Calculated properties

Crystal, Space group, Method, Polycrystalline transverse sound velocity [km/s], θD from elastic constants [K]
Ag3 S2 Sb1 Se1 Te1, No. 1, PET-OMAD-S (machine-learned potential), 1.451, 164.4
AlSnCu intermetallic, No. 46, PET-OMat-S (machine-learned potential), 1.942, 247.0